amorphous Al2O3 surface bearing 7.2 OH groups per nm², reaction O-H* + Ru(tmm)(CO)3 → O-Ru(CO)3(tmm·H)* (Ru(tmm)(CO)3 = tricarbonyl(trimethylenemethane)ruthenium) at a full inhibitor layer of butylphosphonic acid (bound by BuPO3H2 + OH* → PC4H10O3* + H2O; 5.4 per nm²), less one molecule per cell,, 1.11 nm² cell, gas at 10 Pa | transition-state theory on ωB97M-V//r2SCAN+rVV10 (remark: not checked against measurements; from a constrained structure, not a true saddle; one patch of a glass that a learned potential made; the reference layer relaxed to a lower form; the slab has a lower form; with estimated vibrations) | log10 of the forward rate constant from the adsorbed state (s⁻¹) at 250 °C -57.8
O vacancy with added F near the amorphous SiO2/amorphous InGaZnO4 interface (model 2), 0.5 Å into the amorphous InGaZnO4 from interface 2 | HSE06 (remark: one site in one model) | spin-only total magnetic moment of the supercell, charge state +1 0.00 Bohr magnetons | F–Si bond length, the shortest bond of the F atom, in charge state +1 1.612 angstrom | IAO-based partial atomic charge on F at total charge +1 -0.50 e
an isolated pair of neutral Cl and Ge atoms, lowest electronic state found, classical scattering by the repulsive part of the potential, Ge striking Cl at rest, by laboratory energy | scalar-relativistic r2SCAN (remark: not checked against measurements) | nuclear stopping cross section at 305 eV 473 eV Å² | nuclear stopping cross section at 915 eV 818 eV Å² | nuclear stopping cross section at 3049 eV 1390 eV Å² | nuclear stopping cross section at 9146 eV 1990 eV Å²
added Sn atom in a-Ta36Si14N50, relaxed from the largest voids, mean over sites | PBEsol on r2SCAN geometries (remark: not checked against measurements; a learned potential made the glass; the glass settled further at some sites) | solution energy with respect to elemental bulk Sn 1.33 eV